DFT results

formula	symmetry	method	net magnetization [μB per atom]
CrAlCe2O6	Fm-3m	r²SCAN	0.10